Simulation summary

Crystal  System  Theory  Remark  Result
β-Si$_{3}$N$_{4}$(10-10) terminated with 4.5 NH$_{2}$ and 4.5 NH groups per nm²  reaction NH2* + H2S → SH* + NH3 (surface group's replacement), 1.32 nm² slab cell  r2SCAN+rVV10  -  length of the new Si-S bond in the product 2.19 Å
bulk Al$_{0.67}$Sc$_{0.33}$N in the wurtzite structure  ordered alloy with zigzag chains of the rarer cation, at +2% biaxial strain in its (0001) plane  HSE06 on r2SCAN+rVV10 geometries  not checked against measurements  calculated band gap 3.6 eV
reaction Rh(Me-amd)(CO)2* → Rh(Me-amd)(CO)* + CO* on Al/Rh-terminated RhAl(110)  Me-amd: N,N'-dimethylacetamidinate  rev-vdW-DF2  this method puts whole depositions too far uphill  reaction energy (each species adsorbed separately) -0.73 eV
TiO$_{2}$ (anatase, 8 f.u.) with Ti partially replaced by 1 In and 1 V  lowest arrangement found, stress-free, space group Cmm2, the ideal anatase cell's axes a ≤ b  DFT-PBEsol  not checked against measurements  lattice constant a 3.692 Å; lattice constant b 3.800 Å; lattice constant c 10.129 Å; volume per formula unit 35.53 Å³